First-principles data

r2SCAN ΔSCF on r2SCAN+rVV10 geometries predicts that a surface Mo atom (bonded to 10 Mo, and to O of the adsorbate; 0.1 Å above the adsorbate-free surface's top heavy atom) beside intact adsorbed SiMe3(OEt) on clean Mo(110) surface (adsorption density 0.89 nm⁻²) (remark: its lab check passed, but had no case like this) has a Mo 3d5/2 core-electron binding energy (CEBE) from EF on a scale anchored to one measured line of 227.85 eV, a XPS chemical shift of Mo 3d5/2 from the substrate component of -0.04 eV, a Mo 3d5/2 core-level shift excluding final-state screening, relative to the same line of the substrate of 0.12 eV and a screening component of the substrate-referenced molybdenum 3d5/2 binding-energy shift of -0.16 eV.